Calculated properties

Ba2Cl3F (Pmc21, no. 26); PBEsol; density 4.380 g/cm³; mean distance to the nearest neighbour 2.896 Å; lattice constant a 4.574 Å; lattice constant b 8.688 Å; lattice constant c 7.633 Å; mean distance from F to its 3 nearest neighbours 2.738 Å